- cubic Cs2I6IrLi (Fm-3m): HSE06 calculated E_g (direct) 1.79 eV, calculated electronic band gap E_g with SOC included 1.63 eV
- trigonal PdPo2Pt (P-3m1): PBE net spin moment 0.0 μB/atom
- ScCoSi2 (Cmcm), compare: mixture: LDA volume V calculated within the local density approximation (LDA) 14.18 Å^3/atom, LDA formation energy -0.813 eV per atom
- rhombohedral Ac3Ir (R-3m): r2SCAN density ρ 8.88 g/cc, E_compound − E_competing phases 77 meV per atom, cohesive energy 4.85 eV per atom, Fermi-level density of states 0.82 per eV per atom
- tetragonal Br2CuRb (P42/m): r²SCAN+rVV10 formation energy from the elements -1.1 eV per atom
- Cs2CdO2 (I4/mmm): r²SCAN+rVV10 density ρ 4.98 g/cc, E_compound − E_competing phases 65 meV per atom, cohesive energy 2.95 eV per atom
- NiH (Fm-3m): PBEsol thermal pressure coefficient at 300 K (PBEsol) 10.91 MPa/K
- cubic Al2OsRh (Fm-3m): r2SCAN net spin moment 0.0 μB/atom